Simulation summary

| Crystal | Symmetry | System | Theory | Remark | Result | expt. |
|---|---|---|---|---|---|---|
| Rb2Ni3Ge5O14 | P-1 | - | r²SCAN | - | largest spin moment on one atom 1.690 μB | - |
| Hf2ZrMoO8 | Amm2 | - | HSE06@PBE | - | largest spin moment on one atom 1.659 μB | - |
| rhombohedral FeF3 | R-3c | +2.25% shear strain between [11-20] and [1-100] | PBEsol | - | largest spin moment on one atom 4.004 μB; energy relative to the unstrained cell 0.848 meV/atom; shear stress 0.934 GPa | unstrained FeF3 (rhombohedral, R-3c): ordered moment = 4.45 μB (for Fe, neutron diffraction) |
| CuNi2O3 | C2/m | - | HSE06 | doubtful | largest spin moment on one atom 1.648 μB | - |